Simulation summary

Task: estimate the rev-vdW-DF2 result for Rh(hexafluoroacetylacetonate)* + O* → Rh(CF3C(O)CC(CF3)O)* + OH* on Rh(100) (hfac: hexafluoroacetylacetonate) (remark: this method puts whole depositions too far uphill; a bond is so stretched that an adsorbate may be little more than its pieces; a ligand is bound by another atom than usual).
Answer: reaction energy (each species adsorbed separately) -0.17 eV

Q: What does HSE06 ΔSCF on r²SCAN geometries give for a Ga atom (neighbours O at 1.84, 1.85 and 1.88 Å; H at 1.52 Å; nearest metal In at 2.94 Å; 1.52 Å from the defect) at an O vacancy with one H 3.7 Å away (charge -1; as H on metal; the missing O was bonded to 2 Ga and 1 Zn; the metals nearest to the vacant site are Zn at 1.4 Å, In at 1.9 Å, Zn at 2.3 Å, Ga at 3.0 Å and Zn at 3.3 Å) in amorphous In-Ga-Zn oxide (In:Ga:Zn = 1:1:2) (remark: not checked against measurements; a learned potential made the glass; metals trap two of the electrons, and in HSE06 such forms are almost never as stable as charge +1; without the cell's charged background, about 0.2 eV higher per unit of positive charge)?
A: The core-level Ga 2p binding-energy shift (relative to its element's mean in the defect-free film) is 0.08 eV.

Q: What does r²SCAN-D4/SMD//B3LYP-D4 with no outer waters give for the aqueous equilibrium [Sb(OH)6]⁻ + C2H5NO2 ⇌ [Sb(C2H4NO2)(OH)5]⁻ + H2O (ligand, in any protonation state: glycinate) (remark: not checked against measurements, and ωB97M-V/SMD's mean absolute error on binding constants is 9.3 log units)?
A: The log10 of the equilibrium constant at 25 °C is -1.9.

Task: estimate the harmonic transition-state theory on RPBE//rev-vdW-DF2 result for the reaction cyclo[CCCH2CH2CCCH2CH]* + O* → cyclo[CCCH2CH2CCCHCH]* + OH* on Ir(100).
Answer: log10 of the forward rate constant in s⁻¹ (200 °C, per site at unit coverages) 3.2, log10 of the forward rate constant in s⁻¹ (300 °C, per site at unit coverages) 5.0, log10 of the forward rate constant in s⁻¹ (400 °C, per site at unit coverages) 6.2 and log10 of the backward rate constant in s⁻¹ (300 °C, per site at unit coverages) 3.3